Computed values

Task: estimate the r2SCAN+rVV10 result for GeNb2O7 (I4/mcm).
Answer: formation energy -2.4 eV per atom

Task: estimate the r2SCAN+rVV10 result for CsAgMoS₄ (P4/n).
Answer: formation energy -0.8 eV per atom

Task: estimate the r2SCAN result for NdZr₃Ta₂ (Cmcm) (remark: 4f moments left out).
Answer: net magnetic moment μ 0.0 μB/atom

Q: What does r2SCAN+rVV10 give for SnNbO₃ (Ima2)?
A: The atomic volume is 15 Å3/atom.

Task: estimate the r2SCAN result for HfMo₂Mn (P1).
Answer: formation energy -0.1 eV per atom

Q: What does r2SCAN give for TlCu₃Ti₂Te₅ (Cmcm) (remark: the magnetic order is undecided)?
A: The highest magnetic moment on any atom is 0.98 μ_B, the magnetic polarization J is 0.09 T, the magnitude of the spin polarisation P at the Fermi energy is 75 % and the magnetic energy difference ΔE = E_other − EFM (lowest-energy other order) is 2 meV per magnetic atom.

Task: estimate the r2SCAN result for NiPdP (P6̄2m).
Answer: bulk modulus 188 GPa

Task: estimate the r2SCAN+rVV10 result for Si₂As₂O₇ (P3̄).
Answer: ρ 3.02 g/cm^3 and atomization energy per atom 5.42 eV per atom

Task: estimate the r2SCAN+rVV10 result for Ca₂PtHgAs₂ (Pmmn).
Answer: formation energy -0.9 eV per atom

Q: What does r2SCAN give for TaOsC (P3)?
A: The shear modulus μ is 173.7 GPa and the Young's modulus of elasticity is 444 GPa.

Q: What does r2SCAN give for Mn₈Si (I4/mmm)?
A: The formation energy is -0.1 eV per atom.

Task: estimate the r2SCAN result for ordered Sr₀.₅Ca₀.₅AuAs (Pnnm).
Answer: shear modulus μ 34 GPa and Young's modulus of elasticity 86 GPa

Q: What does r2SCAN give for the (01-18) surface of MgIn2Sn2Sb2 (R-3m)?
A: The surface energy σ is 0.5 J/m^2.

Q: What does r2SCAN give for Cr₃Ni₃Pd (Cmcm) (remark: the magnetic order is undecided)?
A: The net magnetic moment μ is 0.0 μB/atom.

Q: What does the RPA on formation and cohesion (on r2SCAN's orbitals) give for TiMoP₂ (Imm2) (remark: from hcp Ti)?
A: The RPA formation energy is -0.93 eV per atom.

Q: What does r2SCAN give for MnN₂ (Fd3̄m)?
A: The formation energy is 0.4 eV per atom.

Task: estimate the r2SCAN result for Ba3Zn3Bi4 (Pnma).
Answer: ρ 7.26 g/cm^3, decomposition energy (negative if stable) 77 meV/atom and atomization energy per atom 2.61 eV per atom

Q: What does r2SCAN give for Ti₅VCrBi (Amm2)?
A: The formation energy is 0.0 eV per atom.

Task: estimate the LDA result for Re4Os5B (P-6m2).
Answer: net magnetic moment μ 0.0 μB/atom

Task: estimate the r2SCAN result for a (0001)-oriented surface of CuBS₂ (P6₃/m).
Answer: surface energy σ 0.1 J/m^2

Q: What does r2SCAN+rVV10 give for Al3Si4Sb3 (Imm2)?
A: The calculated min. direct gap is 0.47 eV.

Task: estimate the r2SCAN result for In2RuO5 (P1).
Answer: ρ 7.01 g/cm^3, decomposition energy (negative if stable) 80 meV/atom and atomization energy per atom 4.69 eV per atom

Q: What does r2SCAN+rVV10 give for PtWSe3 (P3)?
A: The atomic volume is 21 Å3/atom.

Q: What does r2SCAN give for BaV₃Rh₅ (Pnma)?
A: The ρ is 8.85 g/cm^3, the decomposition energy (negative if stable) is 202 meV/atom, the atomization energy per atom is 5.01 eV per atom and the electronic density of states at the Fermi level N(EF) is 0.80 per eV per atom.